hexagonal SrIn2P2 (space group P6_3/mmc) was studied in DFT-r2SCAN, where its G-modulus equals 38 GPa and its Young's modulus of elasticity equals 93 GPa.